monoclinic hafnium(IV) oxide [P2₁/c], pair made of a substitutional Ca impurity at the Hf site and a substitutional N impurity at the O site, charge -2, spin 1/2, on the O site with 4 Hf at a mean 2.20 Å, about C1 symmetry, nucleus: Ca with 6 O at 2.18 to 2.36 Å and 1 N at 2.48 Å, part of the defect, 2.48 Å from the atom with the most spin / DD-PBE0 on HSE06 geometries / quadrupole coupling constant e²qQ/h of ⁴³Ca: 1.77 MHz / Voronoi spin population of the atom: 0.026 electrons
alpha-Al2O3 [R-3c], C on Al's site next to Ca on Al's site, charge +1, spin 1/2, about C1 symmetry, nucleus: Ca with 6 O at 2.08 to 2.34 Å, part of the defect, 2.08 Å from the atom with the most spin / HSE (remark: a lower, rearranged state exists) / quadrupole coupling constant e²qQ/h of ⁴³Ca: -4.98 MHz / EFG asymmetry parameter η: 0.44 / Voronoi spin population of the atom: 0.017 electrons / s contribution to the site's PAW-sphere spin magnetisation: 0.005 electrons / p-projected spin magnetization within the atom's PAW sphere: 0.007 electrons / integrated d spin density inside the atomic PAW sphere: 0.008 electrons